Simulation summary

Within DFT-r2SCAN, orthorhombic MgZr<sub>3</sub>N (magnesium zirconium nitride) [Cmcm, no. 63] is found to have a real part of the dielectric constant at a wavelength of 633 nm of -2.5 and an imaginary relative permittivity (2nk) at 633 nm of 22.

tetragonal Y<sub>5</sub>Ru<sub>2</sub>Rh intermetallic [I4/mcm, no. 140] was studied in DFT-r2SCAN, where its real part of the dielectric constant at a wavelength of 633 nm equals 0.74 and its imaginary relative permittivity (2nk) at 633 nm equals 22.

tetragonal Ba<sub>2</sub>CaAg<sub>3</sub>Bi<sub>4</sub> intermetallic [P-4m2, no. 115] was studied in r2SCAN+rVV10, where its real part of the dielectric constant at a wavelength of 633 nm equals 9.3 and its imaginary relative permittivity (2nk) at 633 nm equals 14.

TiNbPt2 [P4/mmm] was studied in DFT-r2SCAN, where its real part of the dielectric constant at a wavelength of 633 nm equals -9.6 and its imaginary relative permittivity (2nk) at 633 nm equals 28.

tetragonal Mo<sub>2</sub>CaSi<sub>2</sub>C [P4/mmm, no. 123] was studied in DFT-r2SCAN, where its real part of the dielectric constant at a wavelength of 633 nm equals -0.83 and its imaginary relative permittivity (2nk) at 633 nm equals 27.

CoNiSi4 [P4/mmm] was studied in DFT-r2SCAN, where its real part of the dielectric constant at a wavelength of 633 nm equals 7.0 and its imaginary relative permittivity (2nk) at 633 nm equals 6.8.

Sr2Pt2O7 [Fd-3m] was studied in DFT-r2SCAN, where its real part of the dielectric constant at a wavelength of 633 nm equals 5.3 and its imaginary relative permittivity (2nk) at 633 nm equals 1.8.

orthorhombic Pd<sub>8</sub>AlSn<sub>2</sub> intermetallic [Immm, no. 71] was studied in DFT-r2SCAN, where its real part of the dielectric constant at a wavelength of 633 nm equals -7.6 and its imaginary relative permittivity (2nk) at 633 nm equals 19.

Within DFT-r2SCAN, tetragonal Ni<sub>2</sub>ZnGa intermetallic [P4/mmm, no. 123] is found to have a real part of the dielectric constant at a wavelength of 633 nm of -4.6 and an imaginary relative permittivity (2nk) at 633 nm of 11.

Within DFT-r2SCAN, tetragonal Ba<sub>2</sub>In<sub>7</sub>Ge (barium indium germanide) [P-4m2, no. 115] is found to have a real part of the dielectric constant at a wavelength of 633 nm of -1.9 and an imaginary relative permittivity (2nk) at 633 nm of 24.

Within DFT-r2SCAN, cubic Zr<sub>3</sub>Zn<sub>3</sub>N (zirconium zinc nitride) [Fd-3m, no. 227] is found to have a real part of the dielectric constant at a wavelength of 633 nm of -0.14 and an imaginary relative permittivity (2nk) at 633 nm of 18.

tetragonal Sc<sub>3</sub>Ni<sub>2</sub>Au intermetallic [P4/mmm, no. 123] was studied in DFT-r2SCAN, where its real part of the dielectric constant at a wavelength of 633 nm equals -1.1 and its imaginary relative permittivity (2nk) at 633 nm equals 6.4.

monoclinic Ta<sub>3</sub>Nb<sub>8</sub> intermetallic [C2/m, no. 12] was studied in DFT-r2SCAN, where its real part of the dielectric constant at a wavelength of 633 nm equals -2.3 and its imaginary relative permittivity (2nk) at 633 nm equals 14.

Within DFT-r2SCAN, tetragonal Sc<sub>2</sub>PdZn intermetallic [P4/mmm, no. 123] is found to have a real part of the dielectric constant at a wavelength of 633 nm of -3.6 and an imaginary relative permittivity (2nk) at 633 nm of 9.9.

Within DFT-r2SCAN, cubic YScNiRh intermetallic [F-43m, no. 216] is found to have a real part of the dielectric constant at a wavelength of 633 nm of -2.2 and an imaginary relative permittivity (2nk) at 633 nm of 9.8.

Within DFT-r2SCAN, Sr3Pt4In4 [Immm] is found to have a real part of the dielectric constant at a wavelength of 633 nm of -5.2 and an imaginary relative permittivity (2nk) at 633 nm of 14.